single Mn adatom at a close-packed step of Rh(100) / transition-state theory on RPBE with PBEsol's prefactor (remark: the same calculation in r2SCAN+rVV10 missed its lab check on barriers) / intralayer hop rate per path on the terrace, 25 °C: 210 s⁻¹ / intralayer hop rate per path on the terrace, 100 °C: 24000 s⁻¹ / intralayer hop rate per path on the terrace, 250 °C: 5.3e+06 s⁻¹ / intralayer hop rate per path on the terrace, 400 °C: 1e+08 s⁻¹